r2SCAN+rVV10//rev-vdW-DF2 predicts that AlBrCl adsorbed on Al/Sc-terminated Al3Sc(111) (remark: the same calculation in rev-vdW-DF2 missed its lab check) has a formation energy (reference phases: Al(s), HBr(g), HCl(g), H$_2$(g)) of -3.46 eV.
r2SCAN+rVV10//rev-vdW-DF2 gives atomic Co adsorbed on Si-terminated CoSi2(111) precovered with 2.7 Co per nm² (1.12 nm² cell) (remark: the same calculation in rev-vdW-DF2 missed its lab check on clean surfaces; may include the slab's own magnetism) a formation energy referenced to solid Co of 0.19 eV and a coverage-induced change in adsorption energy from the clean surface (positive if weaker) of 0.47 eV.
optB88-vdW//rev-vdW-DF2 gives ZnI/Mo(110) (remark: the same calculation in rev-vdW-DF2 missed its lab check; a bond is so stretched that an adsorbate may be little more than its pieces) a formation energy referenced to solid Zn and gas-phase HI and H$_2$ of -2.80 eV.
HSE06 gives interstitial O in amorphous InGaZnO4 of low density (4.75 g/cm³) (mean over sites, Fermi level at the conduction band minimum, against ½O2) (remark: a learned potential made the glass; not checked against measurements, and a related check on crystals missed) a ΔE$_f$ (charge 0) of 0.87 eV and a ΔE$_f$ (charge -2) of -1.33 eV.
rev-vdW-DF2 predicts that CH$_2$CHCH on the Si/Ti-terminated C54 TiSi$_2$(131) surface (a < b < c setting) (remark: this method missed its lab check) has a formation energy referenced to gas-phase CH$_4$ and H$_2$ of 2.02 eV.
RPBE//rev-vdW-DF2 gives SiHF2 adsorbed on Si-terminated NiSi2(111) (remark: the same calculation in rev-vdW-DF2 missed its lab check) a formation energy relative to HF(g), SiH$_4$(g) and H$_2$(g) of -2.42 eV.
optB88-vdW//rev-vdW-DF2 gives SiCl adsorbed on Ir(111) (remark: the same calculation in rev-vdW-DF2 missed its lab check) a formation energy relative to SiH$_4$(g), HCl(g) and H$_2$(g) of -2.97 eV.
HISS gives interstitial Cl in amorphous In-Ga-Zn-O with an In:Ga:Zn atomic ratio of 2:3:1 (position occupied in the -1 charge state by chloride, with In–Cl bond distances of 2.47 and 2.67 Å, ε$_F$ at the CBM, Cl chemical potential taken from ½Cl$_2$) (remark: a learned potential made the glass; not checked against measurements; one site in one model) a ΔE$_f$ (charge -1) of -0.85 eV.
rev-vdW-DF2 predicts that CCHCHC on the Si-terminated (10$\bar{1}$2) surface of NbSi$_2$ (remark: this method missed its lab check) has a formation energy referenced to gas-phase CH$_4$ and H$_2$ of 4.20 eV.
RPBE//rev-vdW-DF2 predicts that CH$_3$C(CH)(O)O/Ru(10$\bar{1}$1) (remark: the same calculation in rev-vdW-DF2 missed its lab check) has a formation energy relative to CH$_4$(g), H$_2$O(g) and H$_2$(g) of 4.07 eV.
rev-vdW-DF2 predicts that atomic N on the mixed Al/Ni-terminated NiAl(110) surface (remark: this method missed its lab check) has a formation energy referenced to gas-phase NH$_3$ and H$_2$ of 0.43 eV.
r2SCAN predicts that a neutral Al vacancy defect (Va$_{Al}$) in AlCV$_2$ [P6$_3$/mmc] (remark: not checked against measurements) has a defect formation energy with the Al chemical potential set to bulk Al of 2.98 eV.
r2SCAN+rVV10//rev-vdW-DF2 gives SiH$_2$CH$_3$ adsorbed on NiSi(111) exposing both Ni and Si atoms (remark: the same calculation in rev-vdW-DF2 missed its lab check) a formation energy relative to CH$_4$(g), SiH$_4$(g) and H$_2$(g) of -0.80 eV.
r2SCAN+rVV10//rev-vdW-DF2 predicts that CF$_3$C(O)O/Rh(211) (remark: the same calculation in rev-vdW-DF2 missed its lab check; the slab's lower magnetic state isn't used) has an E$_{form}$ using H$_2$O, CH$_4$, HF and H$_2$ gases as references of 3.45 eV.
r2SCAN predicts that interstitial H near the interface of SiO2 on 4H-SiC(1-100) (0.9 Å into the amorphous SiO2 from interface 1, bonded to 1 O at charge +1, bonded to 1 O at charge -1, Fermi level at the VBM of 4H-SiC, against H2 molecules) (remark: one site in one model; the H stays a proton, with its electrons on the stack's own atoms; not checked against measurements) has a ΔE$_f$, charge state 0 of 0.26 eV and a ΔE$_f$, charge state -1 of 1.53 eV.
rev-vdW-DF2 predicts that Ti(NH)I$_3$ adsorbed on TiN(100) exposing both N and Ti atoms (remark: this method missed its lab check) has a formation energy (reference phases: Ti(s), HI(g), NH$_3$(g), H$_2$(g)) of -7.33 eV.
optB88-vdW//rev-vdW-DF2 gives Ta(NH$_3$)Cl$_4$ on N-terminated ε-TaN(10$\bar{1}$1) (remark: the same calculation in rev-vdW-DF2 missed its lab check; some starts fell apart, so it may be short-lived) a formation energy (reference phases: Ta(s), HCl(g), NH$_3$(g), H$_2$(g)) of -8.62 eV.
rev-vdW-DF2 gives RuH$_2$(PF$_3$) on the Al-terminated (100) surface of RuAl (remark: this method missed its lab check) a formation energy (reference phases: Ru(s), HF(g), PH$_3$(g), H$_2$(g)) of -3.39 eV.
DD-PBE0 gives F on O's site in amorphous In-Ga-Zn oxide (In:Ga:Zn = 5:1:3) (at an O site originally bonded to Ga at 1.88 Å, In at 2.16 Å, In at 2.18 Å, In at 2.23 Å, Fermi level at the conduction band minimum, against ½F2 and ½O2) (remark: a learned potential made the glass; not checked against measurements; one site in one model; includes a lasting rearrangement of the glass) a ΔE$_f$ (charge -1) of 0.26 eV.
rev-vdW-DF2 predicts that SiHF$_2$/W(110) (remark: this method missed its lab check) has a formation energy relative to HF(g), SiH$_4$(g) and H$_2$(g) of -4.18 eV.
optB88-vdW//rev-vdW-DF2 gives SiH$_2$I_ad on the Si termination of tetragonal MoSi$_2$(112) already bearing Mo adatoms at an areal density of 19.4 nm⁻² (1.24 nm² of surface per periodic cell) (remark: the same calculation in rev-vdW-DF2 missed its lab check on clean surfaces; the surface itself rearranges; an adsorbed state may be short-lived) a formation energy relative to SiH$_4$(g), HI(g) and H$_2$(g) of -3.43 eV and a coverage-induced change in adsorption energy from the clean surface (positive if weaker) of -1.66 eV.
r2SCAN predicts that O$_2$ as a molecular interstitial in an amorphous Ga$_2$O$_3$ matrix (E$_F$ = E$_{CBM}$, with respect to O$_2$(g), site bordering a void, geometry at charge 0: spin-triplet O$_2$, both O atoms without metal bonds) (remark: a learned potential made the glass; not checked against measurements, and a related check on crystals missed; without dispersion; one site in one model) has a ΔE$_f$ (charge 0) of -0.08 eV, a ΔE$_f$ (charge -1) of -0.10 eV and a ΔE$_f$ (charge -2) of -0.75 eV.
optB88-vdW//rev-vdW-DF2 gives CF3CCHC(CF2)O adsorbed on Al-terminated θ-CuAl2(001) (remark: the same calculation in rev-vdW-DF2 missed its lab check) an E$_{form}$ using H$_2$O, CH$_4$, HF and H$_2$ gases as references of 6.47 eV.
optB88-vdW//rev-vdW-DF2 gives Hf(cyclo[CCHCHCHCH]) adsorbed on Si-terminated HfSi(210) (axes b < c < a) (remark: the same calculation in rev-vdW-DF2 missed its lab check) a formation energy referenced to solid Hf and gas-phase CH$_4$ and H$_2$ of 5.03 eV.